DD-PBE0 on HSE06 geometries run on B4 ZnO, Cr at the Zn position, charge +1, spin 3/2, about Cs symmetry, nucleus: Zn with 4 O at 1.95 to 2.03 Å, 3.29 Å from the atom with the most spin, mean of 2 alike finished: quadrupole coupling eQVzz/h of ⁶⁷Zn = 10.8 MHz, net spin on the atom (in its Voronoi cell) = 0.004 electrons
PBEsol on HSE06 geometries run on InGaZnO4 (space group P2/m), Au at the Ga position, Ga and Zn ordered in rows, charge -1, spin 1/2, about Cs symmetry, nucleus: Zn with 5 O at 1.99 to 2.12 Å, 3.13 Å from the atom with the most spin, mean of 2 alike finished: quadrupole coupling eQVzz/h of ⁶⁷Zn = -11.8 MHz, net spin on the atom (in its Voronoi cell) = 0.000 electrons
PBEsol on HSE06 geometries run on α-Al2O3 (space group R-3c), Zn at the Al position adjacent to a missing Al atom, charge -1, spin 3/2, about C1 symmetry, nucleus: Zn with 6 O at 1.93 to 2.18 Å, part of the defect, 4.69 Å from the atom with the most spin (remark: the ground state is unsure) finished: quadrupole coupling eQVzz/h of ⁶⁷Zn = 20.8 MHz, net spin on the atom (in its Voronoi cell) = 0.081 electrons